1. Ni8ZnGe2 (space group C2/m): r2SCAN enthalpy of formation -0.14 eV/atom